a-Si:H with C_H = 10 at.% (simulation cell: H12Si108), reaction Si-H + HBr → Si-Br + H2 of one molecule with one Si-H bond, at one 1.5 Å bond picked as typical, with the attacked Si bonded to H at 1.50, Si at 2.38, Si at 2.39 and Si at 2.41 Å, and the leaving H to 1 Si, in the product by r2SCAN+rVV10 (remark: a learned potential made the glass) => Bader effective charge of the Si being attacked 0.31 e, Bader charge on the Br atom of the molecule -0.66 e
hydrogenated amorphous silicon carbide (a-SiC:H, 42 at.% H, Si40C44H60 cell), reaction Si-C + HBr → Si-Br + H-C of one molecule with one Si-C bond, at one 1.89 Å bond picked for a low product, with the attacked Si bonded to 4 C, and the leaving C to 1 H and 3 Si at angles of 84°, 113° and 116° to the bond, before the molecule comes by r2SCAN+rVV10 (remark: the glass is a bond-switching model) => Bader effective charge of the Si being attacked 2.78 e, Bader charge on the leaving C atom -2.03 e
densified SiO2 glass, reaction Si-O + NH3 → Si-NH2 + H-O of one molecule with one Si-O bond, for one 1.63 Å bond taken because it yields a low product, in the glass alone before the molecule comes, the attacked Si being bonded to 4 O and the leaving O to 2 Si at an angle of 138° to that bond by r2SCAN+rVV10 (remark: the glass is a bond-switching model) => Bader effective charge of the Si being attacked 3.26 e, Bader charge on the leaving O atom -1.62 e
amorphous Hf2Si2O5N2, reaction Si-O + H2 → Si-H + H-O of one molecule with one Si-O bond, at one 1.66 Å bond picked as typical, with the attacked Si bonded to 2 O and 2 N, and the leaving O to 1 Si and 2 Hf at angles of 92° and 97° to the bond, in the product by r2SCAN+rVV10 (remark: a learned potential made the glass; other bonds change too) => Bader effective charge of the Si being attacked 3.04 e, Bader charge on the leaving O atom -1.29 e, Bader charge q of the attacking H from the incoming molecule -0.71 e, q_Bader(transferred H) 0.60 e
porous organosilica glass (SiCOH) with Me/Si = 2/3 (simulation cell: Si27C18O45H54), reaction Si-O + CH3OH → Si-OCH3 + H-O of one molecule with one Si-O bond, typical bond of 1.62 Å prior to the molecule's approach, Si under attack bonded to 3 O and 1 C, departing O bonded to 2 Si, making 139° with the bond by r2SCAN+rVV10 (remark: the glass is a bond-switching model) => Bader effective charge of the Si being attacked 3.16 e, Bader charge on the leaving O atom -1.64 e
methyl-terminated OSG (SiCOH) with Me/Si ≈ 0.33 (Si30C10O55H30 cell), reaction Si-O + H2S → Si-SH + H-O of one molecule with one Si-O bond, before the reactant molecule is introduced, at a 1.62 Å bond chosen as representative, target Si bound to 4 O, leaving-group O shared by 2 Si with a bridging angle of 136° by r2SCAN+rVV10 (remark: the glass is a bond-switching model) => Bader effective charge of the Si being attacked 3.27 e, Bader charge on the leaving O atom -1.63 e
non-crystalline SiCN hydrogenated to 21 at.% H (cell formula Si46N32C26H28), reaction Si-H + HBr → Si-Br + H2 of one molecule with one Si-H bond, at one 1.5 Å bond picked as typical, with the attacked Si bonded to H at 1.50, C at 1.78, C at 1.82 and C at 1.97 Å, and the leaving H to 1 Si, before the molecule comes by r2SCAN+rVV10 (remark: the glass is a bond-switching model) => Bader effective charge of the Si being attacked 2.76 e, Bader charge on the leaving H atom -0.67 e
glassy HfSiO4, reaction Si-O + CH3OH → Si-OCH3 + H-O of one molecule with one Si-O bond, at the TS of one bond taken as typical, 1.63 Å long, attacked Si 4-fold coordinated by O, leaving O attached to 1 Si and 1 Hf at 137° from the bond by r2SCAN+rVV10 (remark: a learned potential made the glass; other bonds change too; the highest of 2 saddles; the attacked bond doesn't fully break; a higher saddle may lie on the way) => Bader effective charge of the Si being attacked 3.23 e, Bader charge on the leaving O atom -1.49 e, Bader charge on the O atom of the molecule -1.43 e, q_Bader(transferred H) 0.66 e
Si44O66 model of amorphous SiOₓ with x = 1.5, reaction Si-O + NH3 → Si-NH2 + H-O of one molecule with one Si-O bond, at one 1.63 Å bond picked for a low transition state, with the attacked Si bonded to 3 O and 1 Si, and the leaving O to 2 Si at an angle of 157° to the bond, with the molecule beside it, before it reacts by r2SCAN+rVV10 (remark: the glass is a bond-switching model) => Bader effective charge of the Si being attacked 2.63 e, Bader charge on the leaving O atom -1.64 e, Bader charge on the N atom of the molecule -1.19 e, q_Bader(transferred H) 0.41 e
FSG dielectric (SiOF) with [F] = 7 at.% (Si36F8O68), reaction Si-F + H2S → Si-SH + HF of one molecule with one Si-F bond, at one 1.58 Å bond picked as typical, with the attacked Si bonded to F at 1.58, O at 1.60, O at 1.60 and O at 1.62 Å, and the leaving F to 1 Si, with the molecule beside it, before it reacts by r2SCAN+rVV10 (remark: the glass is a bond-switching model) => Bader effective charge of the Si being attacked 3.28 e, Bader charge on the leaving F atom -0.84 e, Bader charge on the S atom of the molecule 0.06 e, q_Bader(transferred H) -0.02 e
Si22C22O33H66 supercell representing low-k OSG (SiCOH) with one terminal methyl per Si, reaction Si-CH3 + H2S → Si-SH + CH4 of one molecule with one Si-CH3 bond, at one 1.84 Å bond picked as typical, with the attacked Si bonded to O at 1.62, O at 1.63, O at 1.63 and C at 1.84 Å, and the leaving C to 3 H and 1 Si at angles of 111°, 111° and 111° to the bond, at the transition state by r2SCAN+rVV10 (remark: the glass is a bond-switching model) => Bader effective charge of the Si being attacked 3.14 e, Bader charge on the leaving C atom -0.53 e, Bader charge on the S atom of the molecule -0.46 e, q_Bader(transferred H) 0.11 e
amorphous Zn2SiO4, reaction Si-O + H2 → Si-H + H-O of one molecule with one Si-O bond, at one 1.61 Å bond picked as typical, with the attacked Si bonded to 4 O, and the leaving O to 1 Si and 2 Zn at angles of 118° and 148° to the bond, in the product by r2SCAN+rVV10 (remark: a learned potential made the glass; reducing the cations instead may be far more favourable; the attacked bond doesn't fully break) => Bader effective charge of the Si being attacked 3.12 e, Bader charge on the leaving O atom -1.38 e, Bader charge q of the attacking H from the incoming molecule -0.67 e, q_Bader(transferred H) 0.63 e
amorphous Si40O40N18C10H14 cell representing SiOCN with 11 at.% H, reaction Si-C + CH3OH → Si-OCH3 + H-C of one molecule with one Si-C bond, transition state for one representative 1.84 Å Si–C bond, attacked Si coordinated by 1 O and 3 C, leaving C by 2 H and 2 Si at 105°, 109° and 114° to that bond by r2SCAN+rVV10 (remark: the glass is a bond-switching model) => Bader effective charge of the Si being attacked 2.82 e, Bader charge on the leaving C atom -1.34 e, Bader charge on the O atom of the molecule -1.28 e, q_Bader(transferred H) 0.46 e
amorphous SiOₓ with x = 1.75 (modelled as Si40O70), reaction Si-O + HBr → Si-Br + H-O of one molecule with one Si-O bond, at one 1.63 Å bond picked as typical, with the attacked Si bonded to 3 O and 1 Si, and the leaving O to 2 Si at an angle of 147° to the bond, at the transition state by r2SCAN+rVV10 (remark: the glass is a bond-switching model; the attacked bond doesn't fully break; a higher saddle may lie on the way) => Bader effective charge of the Si being attacked 2.21 e, Bader charge on the leaving O atom -1.54 e, Bader charge on the Br atom of the molecule -0.53 e, q_Bader(transferred H) 0.48 e
borophosphosilicate glass with a 3:2:14 molar ratio of boron to phosphorus to silicon (model composition Si28B6P4O75), reaction Si-O + CH3OH → Si-OCH3 + H-O of one molecule with one Si-O bond, before the reactant molecule is introduced, at a 1.61 Å bond chosen as representative, target Si bound to 4 O, leaving-group O shared by 2 Si with a bridging angle of 137° by r2SCAN+rVV10 (remark: the glass is a bond-switching model) => Bader effective charge of the Si being attacked 3.27 e, Bader charge on the leaving O atom -1.63 e
glassy ZrSiO4, reaction Si-O + NH3 → Si-NH2 + H-O of one molecule with one Si-O bond, at one 1.67 Å bond picked for a low transition state, with the attacked Si bonded to 4 O, and the leaving O to 1 Si and 2 Zr at angles of 98° and 105° to the bond, with the molecule beside it, before it reacts by r2SCAN+rVV10 (remark: a learned potential made the glass; other bonds change too) => Bader effective charge of the Si being attacked 3.21 e, Bader charge on the leaving O atom -1.48 e, Bader charge on the N atom of the molecule -1.40 e, q_Bader(transferred H) 0.48 e